PET-OMat-S (machine-learned potential) gives Ru₃Ir₂Co (P3̄m1) a Hill shear modulus of 178.8 GPa, a VRH-averaged elastic modulus E of 442.0 GPa, a single-crystal elastic constant C11 of 560.9 GPa, a single-crystal elastic constant C12 of 165.9 GPa, a single-crystal elastic constant C13 of 123.9 GPa and a single-crystal elastic constant C33 of 566.2 GPa.
EAM (force field) gives Fe2PtPd3Ni2 (Amm2) a Hill shear modulus of 52.19 GPa, a VRH-averaged elastic modulus E of 141.6 GPa, a VRH Poisson's ratio of 0.356, a polycrystalline longitudinal sound velocity of 4.453 km s⁻¹, a shear sound speed (polycrystalline) of 2.103 km s⁻¹ and a ΘD (elastic) of 299.1 K.
DFT-LDA predicts that beta-indium monoselenide has a Hill shear modulus of 14.58 GPa, a VRH-averaged elastic modulus E of 37.46 GPa, a single-crystal elastic constant C11 of 70.82 GPa, a single-crystal elastic constant C12 of 23.65 GPa and a single-crystal elastic constant C13 of 13.10 GPa.
PBE+D3(BJ) gives HgBrI (P4̄m2) a Hill shear modulus of 4.99 GPa, a VRH-averaged elastic modulus E of 13.44 GPa, a single-crystal elastic constant C11 of 31.38 GPa, a single-crystal elastic constant C12 of 5.91 GPa and a single-crystal elastic constant C13 of 12.15 GPa.
MACE-MPA-0 (machine-learned potential) gives OsFe₅Pt₂ (Cmmm) a Hill shear modulus of 80.52 GPa, a VRH-averaged elastic modulus E of 211.9 GPa, a VRH Poisson's ratio of 0.316, a polycrystalline longitudinal sound velocity of 4.713 km s⁻¹, a shear sound speed (polycrystalline) of 2.446 km s⁻¹ and a ΘD (elastic) of 344.4 K.
PET-OMat-S (machine-learned potential) predicts that CdMgC₂S₆ (R3̄) has a Hill shear modulus of 17.80 GPa, a VRH-averaged elastic modulus E of 47.29 GPa, a single-crystal elastic constant C11 of 90.77 GPa, a single-crystal elastic constant C12 of 38.14 GPa, a single-crystal elastic constant C13 of 32.00 GPa and a single-crystal elastic constant C33 of 50.17 GPa.
MACE-MPA-0 (machine-learned potential) gives Sr₂ScNbO₆ (Amm2) a Hill shear modulus of 58.81 GPa, a VRH-averaged elastic modulus E of 152.2 GPa, a VRH Poisson's ratio of 0.294, a polycrystalline longitudinal sound velocity of 6.431 km s⁻¹, a shear sound speed (polycrystalline) of 3.475 km s⁻¹ and a ΘD (elastic) of 479.7 K.
PET-MAD-S 1.6 (machine-learned potential) predicts that CsSnBrI₂ perovskite (P4/mmm) has a Hill shear modulus of 8.55 GPa, a VRH-averaged elastic modulus E of 22.01 GPa, a single-crystal elastic constant C11 of 39.28 GPa, a single-crystal elastic constant C12 of 4.02 GPa, a single-crystal elastic constant C13 of 6.85 GPa and a single-crystal elastic constant C33 of 41.76 GPa.
PET-OMat-S (machine-learned potential) gives AlGa₂P₃ (Imm2) (at 8 GPa) a Hill shear modulus of 49.63 GPa, a VRH-averaged elastic modulus E of 129.5 GPa, a VRH Poisson's ratio of 0.305, a polycrystalline longitudinal sound velocity of 6.865 km s⁻¹, a shear sound speed (polycrystalline) of 3.639 km s⁻¹ and a ΘD (elastic) of 452.6 K.
MACE-MPA-0 (machine-learned potential) predicts that PdIn (Pm3̄m) has a Hill shear modulus of 23.69 GPa, a VRH-averaged elastic modulus E of 66.07 GPa, a single-crystal elastic constant C11 of 116.9 GPa, a single-crystal elastic constant C12 of 98.41 GPa, a single-crystal elastic constant C44 of 43.61 GPa and a VRH Poisson's ratio of 0.395.
PET-MAD-S 1.6 (machine-learned potential) predicts that ZrTaNb2N4 (P3m1) has a Hill shear modulus of 193.8 GPa, a VRH-averaged elastic modulus E of 460.4 GPa, a single-crystal elastic constant C11 of 493.3 GPa, a single-crystal elastic constant C12 of 118.9 GPa, a single-crystal elastic constant C13 of 90.87 GPa and a single-crystal elastic constant C33 of 633.6 GPa.
rVV10 predicts that α-tin selenide (Pnma) has a Hill shear modulus of 15.52 GPa, a VRH-averaged elastic modulus E of 39.60 GPa and a VRH Poisson's ratio of 0.276. Measurements on it find a shear modulus of 16 GPa (α), a Young's modulus of 39 GPa (α) and a Poisson's ratio of 0.37 (ultrasonic pulse echo).